Simulation summary

rev-vdW-DF2 gives Mo(111) with adsorbed CHCCHCHCC a shortest adsorbate-to-substrate C–Mo bond distance of 2.17 Å, a longest intra-adsorbate C-C bond length of 1.48 Å and a maximum C-H bond length within the adsorbate of 1.13 Å.